With r2SCAN meta-GGA, we obtain for InCdVBr6 in P312 a crystal density of 4.669 g/cc, an average distance from each atom to its closest neighbor of 2.671 angstrom, an a of 6.918 angstrom, a lattice parameter c of 6.501 angstrom and a mean bond length between the Cd site and its 6 nearest neighbours of 2.769 angstrom.
With RPA@r2SCAN, we obtain for TiZr5 in C2/m a heat of formation of 0.12 eV/atom.
With PBE0, we obtain for lithium hydrogen selenide in Ama2, No. 40 a cell volume per atom of 18.4 Å³/atom.
Calculations on AlB2-type ScZn2 with r2SCAN meta-GGA yield a density of electronic states g(E) within roughly 0.2 eV on either side of the Fermi level of 0.600 states/eV per atom and a ⟨vF⟩ of 5.309 10⁵ m/s.